Calculated properties

| formula | case | theory | calculated direct gap Eg,dir [eV] | E(ε) − E(0) [meV/atom] | σ (uniaxial, tension positive) [GPa] | observed |
|---|---|---|---|---|---|---|
| geikielite (TiMgO₃) | -1.5% uniaxial strain along [0001] | HSE06 | 5.380 | 1.994 | -3.861 | unstrained TiMgO3 (geikielite, R-3): band gap = 3.7 eV |